HoSe2 (P4/nmm), electrons | r2SCAN + spin-orbit coupling (remark: The undoped crystal's own electrons and holes change the coefficient by 10 μV/K or more up to 10²¹ per cm³ at 300 K, up to 10²¹ at 600 K and up to 10²¹ at 900 K, and the second set's often at heavier doping and lower temperature too. Those values, of which some even have their sign reversed, hang on the overlap, and on giving electrons and holes the same relaxation time. r2SCAN can close a real gap) | thermoelectric power at 900 K and a carrier density of 1e+18 cm⁻³: 1 uV/K | thermoelectric power at 900 K and a carrier density of 1e+19 cm⁻³: 1 uV/K | thermoelectric power at 900 K and a carrier density of 1e+20 cm⁻³: 2 uV/K | thermoelectric power at 900 K and a carrier density of 1e+21 cm⁻³: 3 uV/K
P2S7 (P-1, triclinic), electron carriers | r2SCAN + spin-orbit coupling | thermoelectric power at 900 K and a carrier density of 1e+18 cm⁻³: -718 uV/K | thermoelectric power at 900 K and a carrier density of 1e+19 cm⁻³: -520 uV/K | thermoelectric power at 900 K and a carrier density of 1e+20 cm⁻³: -324 uV/K | thermoelectric power at 900 K and a carrier density of 1e+21 cm⁻³: -143 uV/K
Sc2SiS (R-3m, rhombohedral), p-type carriers | r2SCAN + spin-orbit coupling (remark: The undoped crystal's own electrons and holes change the coefficient by 10 μV/K or more up to 10²¹ per cm³ at 300 K, up to 10²¹ at 600 K and up to 10²¹ at 900 K, and the second set's often at heavier doping and lower temperature too. Those values, of which some even have their sign reversed, hang on the overlap, and on giving electrons and holes the same relaxation time. r2SCAN can close a real gap. HSE06 gives these bands no gap) | thermoelectric power at 900 K and a carrier density of 1e+18 cm⁻³: -16 uV/K | thermoelectric power at 900 K and a carrier density of 1e+19 cm⁻³: -16 uV/K | thermoelectric power at 900 K and a carrier density of 1e+20 cm⁻³: -16 uV/K | thermoelectric power at 900 K and a carrier density of 1e+21 cm⁻³: -11 uV/K
Lu2ZrO5 (Cmcm, orthorhombic), electron carriers | r2SCAN + spin-orbit coupling | thermoelectric power at 900 K and a carrier density of 1e+18 cm⁻³: -576 uV/K | thermoelectric power at 900 K and a carrier density of 1e+19 cm⁻³: -380 uV/K | thermoelectric power at 900 K and a carrier density of 1e+20 cm⁻³: -204 uV/K | thermoelectric power at 900 K and a carrier density of 1e+21 cm⁻³: -115 uV/K
Cu2Nb8O21 (C2/m, monoclinic), electron carriers | HSE06 + spin-orbit coupling | thermoelectric power at 900 K and a carrier density of 1e+18 cm⁻³: -749 uV/K | thermoelectric power at 900 K and a carrier density of 1e+19 cm⁻³: -550 uV/K | thermoelectric power at 900 K and a carrier density of 1e+20 cm⁻³: -352 uV/K | thermoelectric power at 900 K and a carrier density of 1e+21 cm⁻³: -154 uV/K
Sr3O(CO4) (I4/mcm), holes | r2SCAN + spin-orbit coupling | thermoelectric power at 900 K and a carrier density of 1e+18 cm⁻³: 816 uV/K | thermoelectric power at 900 K and a carrier density of 1e+19 cm⁻³: 618 uV/K | thermoelectric power at 900 K and a carrier density of 1e+20 cm⁻³: 422 uV/K | thermoelectric power at 900 K and a carrier density of 1e+21 cm⁻³: 237 uV/K
PdCu3N (copper palladium nitride) (Pm-3m, cubic), p-type carriers | r2SCAN + spin-orbit coupling (remark: The undoped crystal's own electrons and holes change the coefficient by 10 μV/K or more up to 10²⁰ per cm³ at 300 K, up to 10²¹ at 600 K and up to 10²¹ at 900 K, and the second set's often at heavier doping and lower temperature too. Those values, of which some even have their sign reversed, hang on the overlap, and on giving electrons and holes the same relaxation time. r2SCAN can close a real gap. HSE06 gives these bands no gap) | thermoelectric power at 900 K and a carrier density of 1e+18 cm⁻³: -20 uV/K | thermoelectric power at 900 K and a carrier density of 1e+19 cm⁻³: -19 uV/K | thermoelectric power at 900 K and a carrier density of 1e+20 cm⁻³: -9 uV/K | thermoelectric power at 900 K and a carrier density of 1e+21 cm⁻³: 41 uV/K
RhSnSbO6 (P42nm, tetragonal), electron carriers | HSE06 + spin-orbit coupling | thermoelectric power at 900 K and a carrier density of 1e+18 cm⁻³: -548 uV/K | thermoelectric power at 900 K and a carrier density of 1e+19 cm⁻³: -354 uV/K | thermoelectric power at 900 K and a carrier density of 1e+20 cm⁻³: -193 uV/K | thermoelectric power at 900 K and a carrier density of 1e+21 cm⁻³: -95 uV/K
BaSr2(PO4)2 (R-3m, rhombohedral), electron carriers | r2SCAN + spin-orbit coupling | thermoelectric power at 900 K and a carrier density of 1e+18 cm⁻³: -742 uV/K | thermoelectric power at 900 K and a carrier density of 1e+19 cm⁻³: -543 uV/K | thermoelectric power at 900 K and a carrier density of 1e+20 cm⁻³: -345 uV/K | thermoelectric power at 900 K and a carrier density of 1e+21 cm⁻³: -154 uV/K
BiWSbO6 (C2, monoclinic), p-type carriers | r2SCAN + spin-orbit coupling | thermoelectric power at 900 K and a carrier density of 1e+18 cm⁻³: 766 uV/K | thermoelectric power at 900 K and a carrier density of 1e+19 cm⁻³: 567 uV/K | thermoelectric power at 900 K and a carrier density of 1e+20 cm⁻³: 369 uV/K | thermoelectric power at 900 K and a carrier density of 1e+21 cm⁻³: 174 uV/K
Mg(NO3)2 (Pa-3), holes | HSE06 + spin-orbit coupling (remark: The holes are so heavy that they may hop rather than move in bands, which the calculation assumes) | thermoelectric power at 900 K and a carrier density of 1e+18 cm⁻³: 969 uV/K | thermoelectric power at 900 K and a carrier density of 1e+19 cm⁻³: 771 uV/K | thermoelectric power at 900 K and a carrier density of 1e+20 cm⁻³: 572 uV/K | thermoelectric power at 900 K and a carrier density of 1e+21 cm⁻³: 373 uV/K
Cu4SnP10 (R3m, rhombohedral), p-type carriers | r2SCAN + spin-orbit coupling (remark: The undoped crystal's own electrons and holes change the coefficient by 10 μV/K or more up to 10¹⁸ per cm³ at 600 K and up to 10¹⁹ at 900 K, and the second set's often at heavier doping and lower temperature too. Those values, of which some even have their sign reversed, hang on the gap, and on giving electrons and holes the same relaxation time. r2SCAN usually makes a gap too narrow. HSE06 gives these bands a gap of 1.04 eV) | thermoelectric power at 900 K and a carrier density of 1e+18 cm⁻³: -134 uV/K | thermoelectric power at 900 K and a carrier density of 1e+19 cm⁻³: 424 uV/K | thermoelectric power at 900 K and a carrier density of 1e+20 cm⁻³: 367 uV/K | thermoelectric power at 900 K and a carrier density of 1e+21 cm⁻³: 183 uV/K
AgIn(SO4)2 (C2/m, monoclinic), electron carriers | HSE06 + spin-orbit coupling | thermoelectric power at 900 K and a carrier density of 1e+18 cm⁻³: -548 uV/K | thermoelectric power at 900 K and a carrier density of 1e+19 cm⁻³: -351 uV/K | thermoelectric power at 900 K and a carrier density of 1e+20 cm⁻³: -166 uV/K
BiRhSe (P213), electrons | r2SCAN + spin-orbit coupling (remark: The undoped crystal's own electrons and holes change the coefficient by 10 μV/K or more up to 10¹⁸ per cm³ at 300 K, up to 10²⁰ at 600 K and up to 10²⁰ at 900 K, and the second set's often at heavier doping and lower temperature too. Those values, of which some even have their sign reversed, hang on the gap, and on giving electrons and holes the same relaxation time. r2SCAN usually makes a gap too narrow. HSE06 gives these bands a gap of 0.54 eV) | thermoelectric power at 900 K and a carrier density of 1e+18 cm⁻³: 44 uV/K | thermoelectric power at 900 K and a carrier density of 1e+19 cm⁻³: 19 uV/K | thermoelectric power at 900 K and a carrier density of 1e+20 cm⁻³: -187 uV/K | thermoelectric power at 900 K and a carrier density of 1e+21 cm⁻³: -182 uV/K
Ba3Zr2S7 (I4/mmm), electrons | HSE06 + spin-orbit coupling | thermoelectric power at 900 K and a carrier density of 1e+18 cm⁻³: -554 uV/K | thermoelectric power at 900 K and a carrier density of 1e+19 cm⁻³: -358 uV/K | thermoelectric power at 900 K and a carrier density of 1e+20 cm⁻³: -168 uV/K
Ba4Nb2O9 (P-3m1), electrons | HSE06 + spin-orbit coupling | thermoelectric power at 900 K and a carrier density of 1e+18 cm⁻³: -767 uV/K | thermoelectric power at 900 K and a carrier density of 1e+19 cm⁻³: -568 uV/K | thermoelectric power at 900 K and a carrier density of 1e+20 cm⁻³: -370 uV/K | thermoelectric power at 900 K and a carrier density of 1e+21 cm⁻³: -173 uV/K